Calculated properties

| formula | symmetry | case | functional | remark | result |
|---|---|---|---|---|---|
| NaCl-type barium oxide(210) slab | - | terminated by half a layer of BaO over BaO | r²SCAN | - | displacement of surface barium atoms away from the middle of the slab -0.03 angstrom; displacement of surface oxygen atoms away from the middle of the slab -0.26 angstrom |
| La4As2O3S6(100) slab | Iba2 | terminated by As (out of AsS) over S, S, S (out of AsS) and La | r²SCAN | - | E_CBM − E_SS (lowest unoccupied surface state) 0.83 eV; average surface stress (f_xx + f_yy)/2 (positive in tension) 0.7 N/m |
| Li2CN2 | I4/mmm | O on N's site, in the growth that favours it most | r2SCAN with HSE06 band edges | - | defect formation energy of the +1 charge state for E_F at the valence band edge -0.21 eV; defect formation energy of the 0 charge state for E_F at the valence band edge 2.67 eV; defect formation energy of the -1 charge state for E_F at the valence band edge 6.25 eV |
| Ho3FeB7(010) slab | Cmcm | terminated by 2 B over Ho and, on the other side, terminated by 2 B over 2 Ho | r²SCAN | - | mean E_surf 1.97 J/m^2; mean tensile surface stress averaged over in-plane directions 3.4 N/m |
| Ag2CdGeTe2Se2 | C2 | Sr at the Ag position, under the most favorable growth conditions for the defect | r2SCAN+rVV10 with HSE06 band edges | - | defect formation energy of the +1 charge state for E_F at the valence band edge 1.01 eV; defect formation energy of the 0 charge state for E_F at the valence band edge 1.79 eV; defect formation energy of the -1 charge state for E_F at the valence band edge 2.99 eV |
| As2O5 | P212121 | Mo on As's site, site 4a at 0.12 0.65 0.9 | HSE | - | donor level (0/+) above E_v 2.48 eV; donor level (0/+) below E_c 1.29 eV; acceptor level (-/0) above E_v 3.63 eV; acceptor level (-/0) below E_c 0.13 eV |
| YAg2Si2(101) slab | I4/mmm | terminated by half a layer of Y over Ag | r²SCAN | - | average surface stress (f_xx + f_yy)/2 (positive in tension) 0.2 N/m |
| Ac2SnI2 | R-3m | - | r2SCAN+rVV10 | - | calculated direct band gap with SOC 0.61 eV |
| ScxMo1−xN (x = 0.625) | Fm-3m | random alloy | r²SCAN | - | mixing energy -138.4 meV atom⁻¹; interaction parameter Ω -1.181 eV per shared site; net spin magnetization 0.00 μB/atom; ρ_calc 6.01 g/cm³; excess volume over the linear Vegard interpolation between end members -1.8 % |
| NbIrSe4 | Pmn2_1 | - | r2SCAN+rVV10 | - | monolayer electron affinity χ 5.07 eV; overall nucleus-to-nucleus thickness of the 2D sheet 3.58 angstrom; layer strain upon isolation from the bulk -0.2 %; interlayer spacing in the crystal 6.21 angstrom; min. interlayer contact length 3.60 angstrom |
| SrCa2BiN | P4/mmm | N vacancy defect, under the most favorable growth conditions for the defect | r2SCAN+rVV10 with HSE06 band edges | further charges may be stable | defect formation energy with E_F halfway between the VBM and CBM -0.11 eV |
| YIr2B2 | Fddd | (001) surface, ending in 2 Ir over YB2 | r²SCAN | - | WF 4.34 eV |
| rutile tin dioxide | - | diffusion of interstitial Ca, q=+2 | RPA+ on HSE06's orbitals | this method missed its lab check | diffusion barrier along [0 0 1] 0.26 eV |
| Y4TiSi2O9F6 | Cmcm | Si and Ti on each other's sites, charge: 0 | r²SCAN | - | swap energy ΔE_swap for two nearby atoms 1.15 eV |
| Sr2ZnPdO5 | Cmc2_1 | O vacancy defect, Wyck. 4a, frac. coords. 0 0.36 0.68 | DD-RSH-CAM | further charges may be stable | double donor level (+/2+) above E_v 0.15 eV; double donor level (+/2+) below E_c 2.80 eV; donor level (0/+) above E_v 1.64 eV; donor level (0/+) below E_c 1.30 eV |
| NaHF2 | Pnnm | (101) surface, ending in F over NaH | r²SCAN | - | surface formation energy 0.24 J/m^2 |
| potassium hydrogen oxalate (KHC2O4) | P2_1/c | (010) surface plane, terminated by KO over O | r2SCAN+rVV10 | - | displacement of surface oxygen atoms away from the middle of the slab 0.00 angstrom; displacement of surface potassium atoms away from the middle of the slab -0.15 angstrom |
| silver ditungstate (Ag2W2O7) | P-1 | S at the O position, 2i site at (0.17, 0.51, 0.7), in equilibrium with the host's decomposition products | r2SCAN with HSE06 band edges | - | defect formation energy with E_F halfway between the VBM and CBM 6.32 eV |
| CaLa2Mg3 | P4/mmm | dilute W solute | r²SCAN | it replaces Mg; with a chemical potential of -0.23 eV for the replaced atom | dissolution energy from the elemental solute 2.16 eV |
| Nb4WMo3(001) slab | P4/mmm | terminated by Nb over Mo, Nb, Mo, Nb and W and, on the other side, terminated by Mo over Nb and W | r²SCAN | - | mean E_surf 3.40 J/m^2; mean tensile surface stress averaged over in-plane directions 1.8 N/m |
| molybdenite (molybdenum disulfide) | P6_3/mmc | F at the S position, under the most favorable growth conditions for the defect | r2SCAN+rVV10 with HSE06 band edges | The perfect crystal gains by a distortion that a defect or a carrier set off in another calculation, so it is probably unstable at 0 K, and these numbers are for the undistorted form | defect formation energy with E_F halfway between the VBM and CBM 1.37 eV |
| Cs2Li3I5(31-1) slab | C2/m | terminated by Li over Cs, from the bulk band edges | r2SCAN+rVV10 | - | electron affinity χ 1.08 eV |
| HZO (HfZrO4) | Pc | Ga at the Hf position complexed with Ga at the Hf position, long-range-ordered alloy | HSE | the host may rearrange around Ga_Hf–Ga_Hf(0) | binding energy E_b for (Ga_Hf–Ga_Hf)× from Ga_Hf× + Ga_Hf× (isolated defects minus complex) 1.63 eV |
| thallium bismuth telluride (TlBiTe2) | R-3m | Tl interstitial, under the most favorable growth conditions for the defect | r2SCAN+rVV10 with HSE06 band edges | - | defect formation energy with E_F halfway between the VBM and CBM 1.29 eV |